DFT results

| compound | symmetry | case | functional | remark | result |
|---|---|---|---|---|---|
| a-InGaZnO (In:Ga:Zn = 1:2:1) | - | In atom (neighbours O at 2.13, 2.13, 2.14, 2.16, 2.22 and 2.44 Å; nearest metal Zn at 3.02 Å; 3.61 Å from the defect) at an O vacancy (charge +1; the missing O was bonded to 3 Ga; nearest metals Ga at 1.8 Å, Ga at 1.9 Å, Ga at 2.1 Å, Zn at 2.7 Å and Ga at 3.6 Å) | r2SCAN | a learned potential made the glass; this form is never the stable one in HSE06 | local s spin magnetization inside the PAW sphere 0.002 electrons; p contribution to the atom's net spin in its projector augmented-wave (PAW) sphere 0.002 electrons; l = 2 spin population in the atom's PAW augmentation sphere 0.001 electrons |
| an extra Be atom in amorphous Si3N4 | - | charge +2, mean over cells' lowest sites | r2SCAN | this method missed its lab check; a learned potential made the glass; the guest binds to a flaw of the glass in some cells | distance between Be and the closest atom 1.62 Å |
| amorphous Al$_2$O$_3$ with 7.2 OH/nm² | - | reaction [C5HF6O2]* + MoCl5 → Cl* + [C5HF6O2]MoCl4 at a full inhibitor layer of hexafluoroacetylacetone (enol) (bound by Hhfac + OH* → C5HO2F6* + H2O; 2.7 per nm²), less one molecule per cell,, 10 Pa gas pressure, 1.11 nm² cell | transition-state theory on r²SCAN+rVV10 | not checked against measurements; from a constrained structure, not a true saddle; one patch of a glass that a learned potential made; the separated products may be too high; the slab has a lower form; the true top may be higher; with estimated vibrations | log10 of the net rate per site in s⁻¹ at 250 °C, for this reaction in the absence of competing ones -5.5; log10 of the net rate per site in s⁻¹ at 400 °C, for this reaction in the absence of competing ones -4.6; log10 of the net rate per site in s⁻¹ at 550 °C, for this reaction in the absence of competing ones -3.9 |
| gaseous BF3(NMe3) | - | - | PBE0-D3(BJ) | - | μ 6.04 D; orbital energy of the HOMO -9.48 eV; calculated HOMO–LUMO gap 9.02 eV; ZPE 361.0 kJ/mol; standard molar entropy at 298 K 366 J/(mol K); strongest infrared absorption peak, harmonic wavenumber 1216 cm⁻¹ |
| hydrogen interstitial (H_i) in a-In-Ga-Zn-O with In:Ga:Zn = 2:1:1 | - | q = +1, hydroxyl site: O coordinated by Zn (2.10 Å), In (2.21 Å), In (2.28 Å), next O 1.59 Å away from H | r2SCAN | a learned potential made the glass; this method's wavenumbers just missed their lab check | harmonic ν(O-H) 2879 cm⁻¹; O–H bond length 1.007 Å; Bader net charge on hydrogen 0.63 e |
| InGaZnO4 | P2/m | Os on Ga's site, with its cations ordered, in its lowest form at each charge | HSE06 | the spin is unsure; not checked against measurements | trap level E$_t$ − E$_v$ (2+/+) 1.98 eV; pressure coefficient of the energy separation from the VBM up to the (+2/+1) level -23 meV/GPa; pressure dependence of the (+2/+1) level depth below E$_C$, d(E$_C$ − E$_T$)/dP 46 meV/GPa |
| LaIr$_2$ | Fd$\bar{3}$m, cubic | r2SCAN-relaxed structure | PBEsol + Boltzmann transport with a constant mean free path | the same calculation in r2SCAN missed its lab check | low-field Hall coefficient R$_0$ at T = 295 K -2.89 ×10⁻¹⁰ m³/C |
| extra Ga atom in organosilicate glass (SiCOH) with one methyl group to three Si | - | charge state +2, E$_F$ at midgap, averaged over the lowest-energy site of each cell | r2SCAN | not checked against measurements; the glass is a bond-switching model | solution energy with bulk gallium as the reference state 4.66 eV; solution energy with a gas-phase Ga atom as reference 1.82 eV |
| wurtzite AlN alloyed with Zn and Ge at 12.5% and 12.5% of the cation sites, respectively | - | fully relaxed, single Al$_{36}$Zn$_6$Ge$_6$N$_{48}$ SQS | r²SCAN+rVV10 | - | average effective coordination number of Al 3.9; mean bond length around Al 1.886 Å; average effective coordination number of Ge 3.9; mean bond length around Ge 1.874 Å; average effective coordination number of Zn 3.9; mean bond length around Zn 2.013 Å |
| gas-phase reaction SiH2(AsH3) → SiH2 + AsH3 | - | - | a collision-limit estimate on r²SCAN-D4//PBE0-D3(BJ) | not checked against measurements; a species has a lower, rearranged form | maximum possible log10 k∞ at 200 °C, k∞ in s⁻¹ 6.1; maximum possible log10 k∞ at 300 °C, k∞ in s⁻¹ 7.9; maximum possible log10 k∞ at 400 °C, k∞ in s⁻¹ 9.1 |
| gaseous Fe(CO)(NO)⁻ | - | singlet, anion of: carbonyl(nitrosyl)iron | PBE0-D3(BJ)//ωB97X-D3(BJ) | the triplet is spin-contaminated, so the true gap may differ much | E(triplet) − E(singlet) 0.35 eV |
| HfZrO4 | P21 | Ce on Zr's site, an ordered alloy | DD-RSH-CAM | not checked against measurements | emission linewidth at 300 K for hole capture by the -1 charge state 0.74 eV |
| alpha-quartz SiO$_2$ | - | substitutional germanium impurity at the silicon site ($\mathrm{Ge_{Si}}$), charge -1, spin 1/2, about C1 symmetry, nucleus: O with 2 Si at 1.61 Å, 3.43 Å from the atom with the most spin | r²SCAN on HSE06 geometries | a lower, rearranged state exists; in a test radical the isotropic part was over 25% off the all-electron value | isotropic part of the ¹⁷O hyperfine tensor -11.9 MHz; b(¹⁷O) in A∥ = a + 2b -1.10 MHz |
| gas-phase dissociative ionization e⁻ + MoF5(SMe) → MoF4(SMe) + F⁺ + 2 e⁻ | - | - | PBE0-D3(BJ)//ωB97X-D3(BJ) | not checked against measurements | thermochemical onset at 0 K 20.42 eV |
| AlHF2 adsorbed on Ir(111) | - | - | optB88-vdW//rev-vdW-DF2 | the same calculation in rev-vdW-DF2 missed its lab check on binding energies; a bond is so stretched that an adsorbate may be little more than its pieces | ΔG of adsorption at 200 °C and a pressure of 10 Pa, harmonic adsorbate model -1.26 eV; ΔG of adsorption at 300 °C and a pressure of 10 Pa, harmonic adsorbate model -1.02 eV; ΔG of adsorption at 400 °C and a pressure of 10 Pa, harmonic adsorbate model -0.77 eV |
| β-Si$_3$N$_4$(0001) slab terminated by 6.0 NH$_2$ and 6.0 NH per square nanometer of surface | - | adsorbed product of the step N-H* + Ta(NMe2)5 → N-Ta(NMe2)4* + HNMe2, surface coverage 0.67 nm⁻² | r²SCAN on r²SCAN+rVV10 geometries | the product may have lower forms | adsorbate-induced VL shift vs. the surface before adsorption 0.21 eV |
| *MoO(C$_2$H$_5$)Cl$_3$ → *MoO(C$_2$H$_4$)Cl$_3$ + *H over Mo(110) | - | - | rev-vdW-DF2 | this method missed its lab check; only an estimate, as no saddle converged | activation energy (E$_a$) relative to the adsorbed reactant state 0.02 eV |
| diamond cubic Si | Fd$\bar{3}$m, cubic | gold–oxygen complex ($\mathrm{Au_{Si}}$–$\mathrm{O_{i}}$), defect charge -1, Cs point symmetry | PBEsol at r²SCAN's lattice | - | average O–Si bond length (2 bonds of the defect O, 64-site supercell, single k-point) 1.633 Å |
| cyclo[C(C(C)(CH))CCC(CH$_3$)(O)CHCH]/Ru(10$\bar{1}$1) adsorption system | - | - | rev-vdW-DF2 | - | shortest C–Ru bond length between adsorbate and surface 1.99 Å; shortest O–Ru bond length between adsorbate and surface 2.11 Å; max. C-C bond length (adsorbate) 1.54 Å; adsorbate C–O bond length 1.48 Å |
| polar orthorhombic (Pca21) HfO2 with Si on 6.25% of the cation sites | - | (001) film at 0% biaxial strain, one quasi-random Hf30Si2O64 cell, uniform polarization reversal through the tetragonal structure | r²SCAN+rVV10 | the tetragonal structure is distorted | mean anion–cation relative displacement 0.447 Å; anion effective charge Z$_{eff}$ averaged over its displacement -1.91 e |
| substitutional Mn on the W site next to S vacancy in freestanding 2H-WS$_2$ monolayer | - | - | r²SCAN+rVV10 + spin-orbit coupling | such values missed their lab check | trap level E$_t$ − E$_v$ (+/0) -0.23 eV; donor ionization energy (+/0) 1.94 eV; vacuum-referenced (+1/0) charge transition level -5.95 eV; acceptor ionization energy (0/-) 1.18 eV; trap depth E$_c$ − E$_t$ (0/-) 0.53 eV; vacuum-referenced (0/-1) charge transition level -4.54 eV |
| amorphous Ta$_2$O$_5$ with 4.7 OH/nm² | - | reaction Hf(OiPr)4 → Hf(OiPr)3* + OiPr* (Hf(OiPr)4 = tetraisopropoxohafnium), lateral cell area: 1.27 nm² | rev-vdW-DF2//r²SCAN+rVV10 | r2SCAN+rVV10 missed its lab check on barriers; crowded by its periodic images; one patch of a glass that a learned potential made; the saddle may be that of another motion; the slab has a lower form | apparent activation energy relative to the separated reactants -1.56 eV |
| In-Ga-O in the amorphous phase (In:Ga at. ratio 1:5) | - | Ga atom (neighbours O at 1.89, 1.89 and 1.89 Å; nearest metal Ga at 3.03 Å; 2.33 Å from the defect) with the most spin in its sphere at an O vacancy holding one H (charge 0; as H on metal; the missing O was bonded to 3 Ga; nearest metals Ga at 1.6 Å, Ga at 1.9 Å, Ga at 2.3 Å, Ga at 3.4 Å and Ga at 3.6 Å) | HSE06 on r²SCAN geometries | not checked against measurements; a learned potential made the glass; this method's Ga and In couplings were 30 to 70% too small in two measured radicals; the isotropic part lacks core polarization; this form is never the stable one in HSE06 | ⁶⁹Ga Fermi-contact hyperfine constant 3264 MHz; ⁶⁹Ga principal hyperfine coupling (smallest in magnitude) 3182 MHz; principal ⁶⁹Ga hyperfine coupling constant of intermediate magnitude 3182 MHz; principal ⁶⁹Ga hyperfine coupling constant of largest magnitude 3427 MHz |
| C–Sc pair (neutral atoms, isolated) | - | ΔE = E$_{pair}$ − ΣE_atom, lowest electronic state identified | scalar-relativistic MP2 | not checked against measurements | interaction energy ΔE$_{int}$ at 0.1 Å 9322.1 eV; interaction energy ΔE$_{int}$ at 0.125 Å 6552.1 eV; interaction energy ΔE$_{int}$ at 0.15 Å 4842.0 eV; interaction energy ΔE$_{int}$ at 0.2 Å 2872.4 eV; interaction energy ΔE$_{int}$ at 0.25 Å 1811.1 eV; interaction energy ΔE$_{int}$ at 0.3 Å 1197.6 eV |
| RhH(PF$_3$)$_4$/purge/SiH$_4$/purge/H$_2$/purge sequence for thermal RhSi ALD on MnP-structured RhSi(011) with Si termination (cell axes b < a < c) | - | doses: 10 Pa for 2 s then 100 Pa for 10 s then 100 Pa for 10 s, with 5 s purges | a mean-field microkinetic model on RPBE//rev-vdW-DF2 (worse than guessing on published processes) | this model missed its lab check; growth from the precursor alone may be false; some by-products' volatility is assumed; no growth of RhSi; that may be false, as this functional puts deposition too far uphill | net Rh atom uptake per ALD cycle at 400 °C 0.00 atoms/nm²; net Si atom uptake per ALD cycle at 400 °C 0.00 atoms/nm² |
| MoNi3 | Pmmn | with the a axis shorter than b | RPBE | not checked against measurements | aa component of the squared intraband plasma frequency, (ħω_p,aa)² 6.79 eV²; b-axis Drude plasma energy squared 28.5 eV²; c-axis Drude plasma energy squared 5.21 eV² |
| (10$\bar{1}$1)-oriented, nitrogen-terminated epsilon-phase TaN with an atomic fluorine overlayer | - | simulation cell of 1.12 nm² in the surface plane | rev-vdW-DF2 | the surface itself rearranges | work function at a coverage of 14.3 per nm² 6.59 eV; mean atoms-in-molecules (Bader) net charge per adsorbate at 14.3 per square nanometre -0.66 e |
| a bilayer of α-In2Se3-type In2S3 (fourfold side up) on α-In2Se3-type In2S3 (fourfold side down) in AbBcA BcAaB stacking | - | sites lettered from the bottom, anions in capitals | HSE06 on r²SCAN+rVV10 geometries | not checked against measurements | VBM energy at 0.39 of the way from Γ to K, with the vacuum level above the slab set to zero -5.974 eV; projected weight of the highest-energy valence band state on layer 1 from the bottom 50 %; projected weight of the highest-energy valence band state on layer 2 from the bottom 50 %; E$_{CBM}$(Γ) − E$_{vac}$ (top side) -4.062 eV; CBM weight on layer 1 from the bottom 50 %; CBM weight on layer 2 from the bottom 50 % |
| wurtzite-type GaN with scandium on 33.3% of the cation sites, segregated to every second (0001) plane | - | stress-free Ga$_{32}$Sc$_{16}$N$_{48}$ supercell, lowest-barrier unconstrained polarization reversal pathway found in 48 f.u. | HSE06 on r²SCAN+rVV10 geometries | not checked against measurements | polarisation switching barrier 79.4 meV per formula unit |
| pre-reaction complex for the gas-phase abstraction reaction MoO$_2$Br$_2$ + SiCl$_3$ → MoO$_2$Br + SiBrCl$_3$ | - | 2S+1 = 2 | PW6B95-D3(BJ)//ωB97X-D3(BJ) | not checked against measurements | 298 K enthalpy referenced to the isolated reactants -24.8 kJ/mol |
| substrate-free ZrO$_2$ film with a thickness of 6 cation layers, cut parallel to the (010) plane of the polar Pca21 crystal | - | polar axis ∥ c, biaxial strain ε = -1.5%, uncapped | r²SCAN+rVV10 | not checked against measurements; the k-mesh can miss a band edge | mean electron affinity χ of the two faces, referenced to the bulk conduction band minimum 3.06 eV |
| vacancy-compensated Zn-doped wurtzite Al$_{0.75}$Sc$_{0.25}$N (Zn on 6.25% of cation sites, vacancies on 2.08% of N sites) | - | 0 GPa, one Al$_{33}$Sc$_{12}$Zn$_3$N$_{47}$ quasirandom supercell, spatially uniform +P to −P switching through P6_3/mmc | LDA | the same calculation in r2SCAN+rVV10 missed its lab check; real films switch at far lower fields | ideal coercive field from the steepest point of the switching energy profile, forward 12.9 MV/cm; backward intrinsic coercive field (maximum-slope estimate from the switching path) 12.2 MV/cm |